We ran r2SCAN on Zr2Pb4Sb2O13 (Imm2) and found that its EFG V_zz (Zr) is -5.15 ×10²¹ V/m², its zirconium electric field gradient (EFG) asymmetry parameter is 0.84, its Zr quadrupolar coupling magnitude is 21.9 MHz, its Zr NQR frequency ν_NQR (highest line) is 5.95 MHz, its EFG V_zz (Sb) is 7.84 ×10²¹ V/m² and its antimony electric field gradient (EFG) asymmetry parameter is 0.16. We ran r2SCAN+rVV10 on C14H17NO3S (P2_1) and found that its shortest H–N bond length is 1.03 Å, its shortest C–H bond length is 1.08 Å, its C–C nearest-neighbor distance is 1.38 Å and its shortest O–S bond length is 1.45 Å. We ran r2SCAN on FeMn3Ti4 (P4/mmm) and found that its ΔE_f is -0.1 eV per atom. When CsCl-type ZnMn is calculated with r2SCAN, the bulk modulus K is 94 GPa. We ran r2SCAN on Al5Ir6Mn (Cmmm) and found that its Bader volume averaged over Mn sites is 9.1 Å^3, its Bader volume averaged over Ir sites is 22.0 Å^3 and its Bader volume averaged over Al sites is 4.2 Å^3. When CrTaP (Pnma) is calculated with r2SCAN, the rigidity modulus is 140 GPa, the elastic modulus is 349 GPa, the negative ratio of transverse to axial strain is 0.25, the mass density is 10.9 g/cm3, the bulk modulus is 233 GPa and the universal elastic anisotropy (A_U) is 0.24. We ran r2SCAN+rVV10 on the 119Sn Mössbauer spectrum of Y4SnTe3 (I4/mmm) and found that its isomer shift at Sn nuclei (CaSnO3 or SnO2 standard) is 1.82 mm/s, its Sn quadrupole splitting is 0.35 mm/s, its EFG V_zz (Sn) is -4.23 ×10²¹ V/m² and its tin electric field gradient (EFG) asymmetry parameter is 0.00. When ZrCuGeP (P4/nmm) is calculated with r2SCAN, the unscreened plasma frequency is 2.99 eV, the Fermi velocity v_F (rms) is 6.90 ×10⁵ m/s, the ρ_0 × λ is 39.7 ×10⁻¹⁶ Ω m², the lowest plasma frequency ω_p is 1.88 eV, the maximum plasma frequency is 3.42 eV and the ρ_0λ along the best axis is 31.9 ×10⁻¹⁶ Ω m².